Q: What does HISS give for aluminum-site cobalt in rhombohedral perovskite AlLaO<sub>3</sub> (total magnetic moment 2 μB for q = 0 and 3 μB for q = -1, metastable configuration at q = 0) (remark: a lower electronic state was found; this method missed its lab check)?
A: The transition level above valence band (0/-1) is 2.40 eV and the transition level below conduction band (0/-1) is 3.76 eV.